Computed values

| Formula | Symmetry | Method | Density [g/cm³] | Energy above competing phases [meV/atom] | Cohesive energy [eV/atom] |
|---|---|---|---|---|---|
| Sn2WO7 | P21/c | r2SCAN+rVV10 | 7.51 | 32 | 5.60 |
| Y2BiO5 | No. 14 | r2SCAN+rVV10 | 6.64 | 115 | 6.00 |
| Sn2VO3(BO3) | No. 4 | r2SCAN+rVV10 | 5.10 | 77 | 5.67 |
| Ge3Te2Se | No. 164 | r2SCAN+rVV10 | 6.21 | 64 | 3.38 |